Computed values

PET-MAD-S 1.6 (machine-learned potential) run on ZrTaN2 in P-6m2, -1.5% uniaxial strain along [11-20] finished: lowest zone-centre optic mode frequency (negative when imaginary) = 154.9 cm^-1
SevenNet-l3i5 (machine-learned potential) run on Ru2FeNiSi8 in R3m finished: lowest zone-centre optic mode frequency (negative when imaginary) = 72.69 cm^-1
PBEsol run on MoP in P-6m2, +2.4% biaxial strain in the (0001) plane, other dimensions held finished: lowest zone-centre optic mode frequency (negative when imaginary) = 373.0 cm^-1
PBE+D3 run on KCuAgI3 in Pmm2 finished: lowest zone-centre optic mode frequency (negative when imaginary) = 21.91 cm^-1
PBE run on cubic Na3SbSe4 in I-43m, -2.4% biaxial strain in the (001) plane finished: lowest zone-centre optic mode frequency (negative when imaginary) = 55.43 cm^-1
PET-OMAD-S (machine-learned potential) run on RhCu3 in Cmmm finished: lowest zone-centre optic mode frequency (negative when imaginary) = 89.01 cm^-1
PBEsol run on Ta2O5 in Pmmn, +2.25% biaxial strain in the (001) plane finished: lowest zone-centre optic mode frequency (negative when imaginary) = -99.71 cm^-1
r²SCAN+D3(BJ)-ATM run on InAl2P2N in P3m1 finished: lowest zone-centre optic mode frequency (negative when imaginary) = 65.38 cm^-1